Calculated properties

[HSE12s] tetragonal strontium copper aluminum nitride (SrCuAlN) (P4/nmm): calculated band gap = 0.0 eV